When Se on C's site in 3C-SiC (F-43m) (charge +1, 1 unpaired electron, no free-carrier scattering) is calculated with HSE06 (partly with r2SCAN force constants) + T-matrix and Boltzmann transport (remark: the same calculation in r2SCAN missed its lab check on dopants that give free carriers; the defect's scattering is probably a little low; leaves out scattering by the defect's spin or reorientation; may not be converged in the phonon mesh; rough, as it's largely extrapolated to long waves), the lattice thermal conductivity at 300 K for a defect concentration of 1 × 10²¹ cm⁻³ is 83.8 W/mK.